DFT results

Formula & Space group & System & Functional & Remark & Result \\
\hline
Pt & Fm-3m & cleavage through a sheet of Ru on Pt sites in the (111) plane, 3.72 Ru per nm² or 1 per 4 primitive cells of the plane, neutral cell, cut between atomic planes 2.27 Å apart & r²SCAN & a lower, probably false magnetic state was set aside & rigid separation energy (rigidly separated, far apart) 3.787 J/m² \\
Ga$_{0.75}$Sc$_{0.25}$N (wurtzite), Al content 50% of cation sites & - & zero pressure, one Al$_{24}$Sc$_{12}$Ga$_{12}$N$_{48}$ SQS & r2SCAN+rVV10 & - & lattice constant a 3.236 Å; lattice constant c 5.065 Å \\
amorphous InGaZnO$_4$ with 6.9 OH/nm² & - & reaction O-H* + O-Zr(C5H5)(NMe2)2* → (O)2Zr(C5H5)(NMe2)* + HNMe2 (later ligand exchange; following O-H* + ZrCp(NMe2)3 → O-Zr(C5H5)(NMe2)2* + HNMe2; the grafted Zr is bonded to two O of the surface), surface supercell of 1.16 nm² & r2SCAN+rVV10 & not checked against measurements; may be largely strain; one patch of a glass that a learned potential made & reaction energy (to the separated products) 1.56 eV; reaction energy (to the adsorbed products, before desorption) 0.14 eV; desorption energy of the gaseous product 1.43 eV \\
monoclinic HfO2 & P21/c & F on O's site, charge 0, spin 1/2, on the O site with 3 Hf at a mean 2.08 Å, about C1 symmetry, nucleus: Hf with 7 O at 2.06 to 2.28 Å, 3.27 Å from the atom with the most spin & PBEsol on HSE06 geometries & - & net spin on the atom (in its Voronoi cell) 0.084 electrons \\
polar Pca2₁ ZrO$_2$ with cation-site fractions of 3.12% Ba and 6.25% Nb & - & zero pressure, one Zr$_{29}$Nb$_2$BaO$_{64}$ SQS & r²SCAN & not checked against measurements & lattice constant a 5.307 Å; lattice constant b 5.089 Å; lattice constant c 5.118 Å \\
Al$_{0.67}$Sc$_{0.33}$N (wurtzite), La content 2.08% of cation sites & - & zero pressure, one Al$_{31}$Sc$_{16}$LaN$_{48}$ SQS & LDA & - & longitudinal sound speed along c at open circuit 8.42 km/s \\
gaseous RuO4 & - & name: ruthenium tetroxide & r2SCAN-D4//ωB97X-D3(BJ) & not checked against measurements; the double hybrid and the other functionals disagree & adiabatic ionization energy 12.08 eV; anion vertical detachment energy 2.77 eV \\
sapphire (Al$_2$O$_3$) & - & interstitial Rh, N↑ − N↓ equivalent to 0 μB at q = +3 and 1 μB at q = +2, higher-lying local minimum at q = +2 & r²SCAN & such values missed their lab check & relaxation energy (charge +3, from the geometry of charge +2) 1.47 eV; Huang Rhys factor (charge +3, from the geometry of charge +2) 19; effective phonon energy (charge +3, along the +3/+2 configuration coordinate) 68 meV; relaxation energy (charge +2, from the geometry of charge +3) 1.53 eV; Huang Rhys factor (charge +2, from the geometry of charge +3) 21; effective phonon energy (charge +2, along the +3/+2 configuration coordinate) 65 meV \\
gaseous HfOBr & - & name: bromooxohafnium & binary-encounter-Bethe (BEB) theory on Hartree-Fock orbitals with an ωB97M-V threshold & not checked against measurements; Hartree-Fock's electronic state may differ from DFT's & total electron-impact ionization cross section at 8 eV 0.0578 Å²; total electron-impact ionization cross section at 10 eV 0.443 Å²; total electron-impact ionization cross section at 12 eV 0.868 Å²; total electron-impact ionization cross section at 15 eV 2.42 Å²; total electron-impact ionization cross section at 20 eV 4.84 Å²; total electron-impact ionization cross section at 30 eV 7.55 Å² \\
ZB InAs & - & In-site Nb & DD-RSH-CAM & - & distance from the Nb atom to its nearest neighbour, As (charge +2) 2.47 Å; displacement of the Nb atom from the lattice site (charge +2) 0.08 Å; distance from the Nb atom to its nearest neighbour, As (charge +1) 2.53 Å; displacement of the Nb atom from the lattice site (charge +1) 0.08 Å \\
an O vacancy in amorphous Ga-Zn oxide (Ga:Zn = 2:1) & - & 168-atom sample no. 1, Fermi level at the conduction band minimum, against ½O2 & r²SCAN & a learned potential made the glass; not checked against measurements & lowest formation energy plus long-range migration barrier (charge +2) 4.76 eV \\
electron-induced dipolar dissociation of gaseous RuCl2(OH) into Cl⁻ and RuCl(OH)⁺ & - & - & r2SCAN-D4//ωB97X-D3(BJ) & not checked against measurements; a ground state's spin is unsure & thermochemical threshold energy at 0 K 8.35 eV \\
an O vacancy near the interface of Al2O3 on Al0.25Ga0.75N(0001) & - & 0.8 Å into the amorphous Al2O3 from interface 1, the Ga face, (0001), of Al0.25Ga0.75N against Al2O3, at a site bonded to 2 Al + 1 Ga, Fermi level at the VBM of Al0.25Ga0.75N, against O2 molecules & HISS & one site in one model; a nearby site is lower; a lower state of another sort isn't counted; a lower structure may be missing; not checked against measurements & formation energy (charge +2) -0.03 eV \\
W(110)-(2×1)-O (0.5 ML, threefold hollow sites) & - & reaction BuSH → SBu* + H* (by S-H scission, with the H going to the surface's O; BuSH = butanethiol), in-plane cell area 1.13 nm², pressure of the gas 10 Pa & transition-state theory on r2SCAN+rVV10 & this method missed its lab check on sticking probabilities; with estimated vibrations & log10 of the prefactor of the reaction from the adsorbed state in s⁻¹ (250 °C) 13.0; log10 of the rate constant of the reaction from the adsorbed state in s⁻¹ (250 °C) 10.1 \\
the reaction HMe-amd* → Me-amd* + H* on Ru/Si-terminated CsCl-type RuSi(110) & - & HMe-amd: N,N'-dimethylacetamidine, Me-amd: N,N'-dimethylacetamidinate & optB88-vdW//rev-vdW-DF2 & the same calculation in rev-vdW-DF2 missed its lab check & activation barrier from the adsorbed reactant 0.58 eV; energy of the transition state relative to the gas-phase reactant -0.77 eV \\
Ru(CH3)F4(ads) → RuF4(ads) + CH3(ads) on RuAl(100) with Al termination & - & - & optB88-vdW//rev-vdW-DF2 & this method puts whole depositions too far uphill & reaction energy (each species adsorbed separately) -0.32 eV \\
Si dangling bond backed by two Si and one O near the SiO$_2$/Si$_{0.75}$Ge$_{0.25}$(001) interface, with the Si$_{0.75}$Ge$_{0.25}$ strained to Si & - & 0.7 Å into the Si0.75Ge0.25 from interface 2, total charge 0, reaction: Si-H + H′2 → Si-H′ + HH′ & r²SCAN & one path at one site in one model; the products have a lower arrangement; only H's modes are counted; the same calculation in HSE06 missed its lab check & zero-point correction to the forward barrier (with hydrogen) -0.073 eV; zero-point correction to the forward barrier (with deuterium) -0.052 eV; zero-point correction to the reverse barrier (with hydrogen) -0.054 eV; zero-point correction to the reverse barrier (with deuterium) -0.039 eV; zero-point correction to the reaction energy (with hydrogen) -0.019 eV; zero-point correction to the reaction energy (with deuterium) -0.013 eV \\
hydrogenated amorphous silicon carbide (a-SiC:H, 42 at.% H, Si$_{40}$C$_{44}$H$_{60}$ cell) & - & reaction Si-H + H2 → Si-H + H2 of one molecule with one Si-H bond, attack at a single representative 1.48 Å bond, on a four-coordinate Si with H at 1.48 Å and C at 1.84, 1.88 and 1.95 Å, departing H bound to 1 Si & rev-vdW-DF2 on r2SCAN+rVV10 geometries & not checked against measurements; the glass is a bond-switching model & energy of the molecule beside the bond before it reacts (relative to the free gas and the empty glass) 0.11 eV \\
H/Si(100)-(2×1) at 1 ML coverage (one H on each dimerized Si) & - & band of the Si-H stretch of SiH bonded to three Si (3 modes per cell) at the reacting site before the step Si-H* + Hf(NEtMe)4 → Si-Hf(NEtMe)3* + HNEtMe, simulation cell of 1.2 nm² & r2SCAN+rVV10 & - & harmonic wavenumber (intensity-weighted mean) 2156 cm-1; anharmonic wavenumber (Morse estimate) 2075 cm-1; harmonic wavenumber with D in place of H 1550 cm-1 \\
Ca-Zr co-doped wurtzite AlN with 16.7% Ca and 16.7% Zr on the cation sites & - & (0001) monodomain film, in-plane biaxial strain -2%, a single quasi-random Al$_{32}$Ca$_8$Zr$_8$N$_{48}$ configuration & GGA-PBEsol & not checked against measurements & piezoelectric constant e33 1.43 C/m²; piezoelectric constant e31 -0.86 C/m²; piezoelectric constant e15 -0.52 C/m²; piezoelectric constant e31,f of a clamped film -1.57 C/m² \\
hexagonal La$_2$O$_3$ & - & interstitial H, q = 0, S = 1/2, approximately D$_{3d}$ symmetry & PBEsol on HSE06 geometries & this charge is never the stable one & net spin on all the H atoms 0.55 electrons; net spin on all the La atoms 0.03 electrons; net spin on all the O atoms 0.42 electrons \\
γ-InSe & R3m & S on Se's site, on the 3a site with 3 In neighbours at a mean 2.65 Å & r2SCAN+rVV10 with HSE06 band edges & - & only stable charge 0.00 e \\
amorphous SiO$_2$ with 4.1 OH/nm² & - & 1-octanethiol adsorbed, supercell area of 2.90 nm² & rev-vdW-DF2//r2SCAN+rVV10 & not checked against measurements; one patch of a glass that a learned potential made; the slab has a lower form & molecular adsorption energy (negative if bound) -1.00 eV \\
gaseous Ge(OH)2 & - & name: dihydroxogermanium & B2GP-PLYP-D3(BJ)//ωB97X-D3(BJ) & not checked against measurements & vertical ionization energy 10.26 eV; adiabatic ionization energy 9.68 eV; adiabatic electron affinity 0.04 eV; anion vertical detachment energy 0.49 eV \\